Computed values

With r²SCAN, we obtain for TlCl3 (space group C2/c) a net magnetic moment of 0.0 μB per atom.
With r2SCAN+rVV10, we obtain for Ra4S3 (space group Pm-3m) a net magnetic moment of 0.0 μB per atom.
Calculations on AgLiO2 (space group Cmme) with r²SCAN yield a net magnetic moment of 0.0 μB per atom.
Calculations on F7FeKMn (space group Imma) with r2SCAN+U yield a net magnetic moment of 0.1 μB per atom.
Calculations on Bi4Li6Na5 (space group P-43m) with r²SCAN yield a net magnetic moment of 0.0 μB per atom.
With r²SCAN, we obtain for Au3Zn (space group P4/mbm) a net magnetic moment of 0.0 μB per atom.
Calculations on double perovskite La2LiO6Sb with r2SCANh yield a net magnetic moment of 0.0 μB per atom.
With r²SCAN, we obtain for LaO4SrTi (space group P4/nmm) a net magnetic moment of 0.0 μB per atom.
With PBE, we obtain for BT8 elemental silicon a net magnetic moment of 0.0 μB per atom.
With PBE, we obtain for Be2Ca3F10 (space group P-1) a net magnetic moment of 0.0 μB per atom.
With r2SCAN+rVV10, we obtain for CClLu (space group C2/m) a net magnetic moment of 0.0 μB per atom.
With r²SCAN, we obtain for AgSi2P3 (space group Cc) a net magnetic moment of 0.0 μB per atom.
With PBEsol, we obtain for FeCr2Se5 (space group Cmcm) a net magnetic moment of 0.0 μB per atom.
Calculations on Os2ReTa2Zr (space group P-3m1) with r²SCAN yield a net magnetic moment of 0.0 μB per atom.
With r²SCAN, we obtain for LiAcGeO4 (space group I-4) a net magnetic moment of 0.0 μB per atom.
With r2SCAN+rVV10, we obtain for ordered Sr0.75Ca0.25O (space group Pm-3m) a net magnetic moment of 0.0 μB per atom.
Calculations on La3Rh9Ga2Ge4 (space group P-62m) with r²SCAN yield a net magnetic moment of 0.0 μB per atom.
With PBE, we obtain for CuKTe (space group I4/mmm) a net magnetic moment of 0.0 μB per atom.
With r2SCAN+rVV10, we obtain for CrISe (space group F-43m) a net magnetic moment of 1.0 μB per atom.
Calculations on NiSr8 (space group I-4m2) with r²SCAN yield a net magnetic moment of 0.1 μB per atom.
With r2SCAN+rVV10, we obtain for Cu2P2Zr (space group P-3m1) a net magnetic moment of 0.0 μB per atom.
Calculations on La2CoSn4 (space group P-1) with r²SCAN yield a net magnetic moment of 0.0 μB per atom.
With PBE, we obtain for KNa5O3 (space group P2_1/m) a net magnetic moment of 0.0 μB per atom.
With r2SCAN+rVV10, we obtain for Cl5Cs3Tl2 (space group P4/mmm) a net magnetic moment of 0.0 μB per atom.
With r2SCAN+D4, we obtain for Cl2H6NP (space group C2/m) a net magnetic moment of 0.0 μB per atom.
Calculations on Br2Cl2Nb (space group Immm) with r2SCAN+D4 yield a net magnetic moment of 0.0 μB per atom.
With HSE06, we obtain for LiGaSi2N4 (space group P21) a net magnetic moment of 0.0 μB per atom.
With PBE, we obtain for Cl4In2Zn (space group P2_1) a net magnetic moment of 0.0 μB per atom.
Calculations on In2Po4Ra (space group I422) with r²SCAN yield a net magnetic moment of 0.0 μB per atom.
With r2SCAN+D4, we obtain for AsBr4PS2 (space group P1) a net magnetic moment of 0.0 μB per atom.
Calculations on Br6ReV (space group P31m) with r2SCAN+U yield a net magnetic moment of 0.0 μB per atom.
Calculations on CaBiWO4(AsO4) (space group I-4) with HSE06 yield a net magnetic moment of 0.0 μB per atom.